Simulation summary

W$_2$MoO$_9$ in Cmmm, #65 was studied in PBEsol, where its formation energy equals -2.1 eV per atom. Within rSCAN, GaAl$_6$NAs$_6$ in Cm, #8 (remark: doubtful: it includes the strain energy of another functional's geometry) is found to have a formation energy of -0.6 eV per atom. Within rev-vdW-DF2, Ga$_2$InB$_3$As$_6$ in P3m1, #156 is found to have a formation energy of 0.2 eV per atom. Y$_2$InP$_3$ in P$\bar{6}$m2, #187 was studied in WC (remark: doubtful: it includes the strain energy of another functional's geometry), where its formation energy equals -1.0 eV per atom. InBSb$_2$ in P$\bar{4}$m2, #115 was studied in PBEsol, where its formation energy equals 0.4 eV per atom. In experiments on Na3Hg (phase not stated), the formation enthalpy is -46.9 kJ/mol. Na$_3$Hg in I4/mmm, #139 was studied in PBEsol, where its formation energy equals -0.1 eV per atom. BaSr$_2$Sn$_3$O$_9$ in P4/mmm, #123 was studied in LDA (remark: doubtful: it includes the strain energy of another functional's geometry), where its formation energy equals -2.6 eV per atom. Within SevenNet-0 (machine-learned potential), Li6CdTl5 in P3m1 is found to have a formation energy of -0.2 eV per atom. Sc2YN3 in P-3m1 was studied in PBEsol, where its formation energy equals -1.9 eV per atom. Within PBE, TiW3 in Ama2 is found to have a formation energy of 0.0 eV per atom. Experimentally, K2CO3 (P21/c) has a formation enthalpy of -1151 kJ/mol (298 K). beta-pearl ash in C2/c, #15 was studied in MACE-MPA-0 (machine-learned potential), where its formation energy equals -1.9 eV per atom. Within PBEsol, PbVN$_2$F$_2$ in Pm, #6 is found to have a formation energy of -1.0 eV per atom.